First-principles data

With PBE0-D3(BJ), we obtain for gaseous Ag(OMe) a Ag-O distance (centre to ligand) of 2.019 Å, an intrinsic atomic orbital charge on the central Ag of 0.59 e and a Bader charge on the central Ag of 0.56 e. With PBE0-D3(BJ), we obtain for gaseous Ag(tfac) (tfac: trifluoroacetylacetonato) a Ag-O distance (centre to ligand) of 2.186 Å, an intrinsic atomic orbital charge on the central Ag of 0.77 e and a Bader charge on the central Ag of 0.73 e. Calculations on gaseous Ag(O2CH) (name: (formato)silver) with ωB97X-D3(BJ) yield a Ag-O distance (center to ligand) of 2.303 Å and a O-Ag-O angle of 58 degrees. With PBE0-D3(BJ), we obtain for gaseous Ag(dmamp) (dmamp: 1-dimethylamino-2-methyl-2-propoxo) a Ag-O distance (centre to ligand) of 2.101 Å, a Ag-N distance (centre to ligand) of 2.443 Å, an intrinsic atomic orbital charge on the central Ag of 0.62 e and a Bader charge on the central Ag of 0.56 e. With ωB97X-D3(BJ), we obtain for gaseous Ag(dmae)⁺ (doublet, cation of: (2-dimethylaminoethoxo)silver) a Ag-O distance of 2.410 Å, a Ag-N distance of 2.265 Å and a N-Ag-O angle of 78 degrees.